{"formula": "monoclinic Ga3Co2Ca3", "sg": "C2/m", "xc": "DFT (r2SCAN)", "average Bader volume of Ca [Å³]": 14.9, "average Bader volume of Co [Å³]": 19.2, "average Bader volume of Ga [Å³]": 29.0}